Simulation summary

Compound & Case & Method & Remark & Overall reaction energy per atom removed [eV] \\
\hline
6-fold site of α-AlF3(01-12) & reaction Al* + 3 F* + 3 Zn(C2H5)2(g) → Al vacancy + Al(C2H5)3(g) + 3 ZnF(C2H5)(g) at a top Al atom (originally bonded to 6 F), 1.92 nm² surface cell & rev-vdW-DF2//r2SCAN+rVV10 & r2SCAN+rVV10 missed its lab check on which materials etch & 7.00 \\
fluorinated (-111) facet of m-ZrO2 carrying 18.0 F per square nanometre & reaction Zr* + 4 F* + H2O(g) → Zr vacancy + ZrF3(OH)(g) + HF(g) at a top Zr atom (originally bonded to 6 F; already out on the surface, 6.4 Å from its lattice site), 1.33 nm² supercell with the surface rebuilt & r2SCAN+rVV10 & this method missed its lab check on which materials etch; the surface has many rebuilt forms, and lower ones may exist; the surface is metastable, as it has a lower form & 3.05 \\